First-principles data

According to r2SCAN, Zn₂SnO₄ (P₄₁₂₂) doped with 3.1×10^21 cm^-3 Ta on Sn sites (25% substitution) (neutral dopants in a periodic supercell, undoped r2SCAN lattice parameters, without SOC) (remark: not checked against measurements) has a mean energy of the lowest Ta d manifold in the conduction band above the VB edge of 4.10 eV, a bottom of the lowest Ta d level in the conduction band, above the valence band edge of 3.85 eV, an upper band edge of the lowest Ta d-like conduction-band state above the valence band maximum of 4.26 eV, a lowest CB Ta d level occupation of 10 % and a Ta weight of the lowest Ta d level in the conduction band of 59 %.

At the r2SCAN level, an N dangling bond (backed by two Ga and one Al) with added F near the interface of Si3N4 on the polar faces of Al0.25Ga0.75N (1.1 Å into the Al0.25Ga0.75N from interface 2, the N face, (000-1), of Al0.25Ga0.75N against Si3N4) (remark: one site in one model; a metastable level in HSE06; a lower structure may be missing; a nearby site is lower; a lower state of another sort isn't counted; involves a charge at which the stack's own anions bond to each other; the carrier is trapped on other atoms nearby; the same calculation in HSE06 missed its lab check) shows a +4/+3 CTL relative to the Al₀.₂₅Ga₀.₇₅N VBM of 1.82 eV.